DFT results

* low-density a-InGaZnO4 model with ρ = 5.24 g·cm⁻³, O atom (bonded to 2 In and 2 Zn at 1.88 to 2.27 Å), pristine structure from quench run 5: LAK on r²SCAN geometries (remark: such values missed their lab check; a learned potential made the glass) oxygen-17 quadrupolar coupling C_Q -0.63 MHz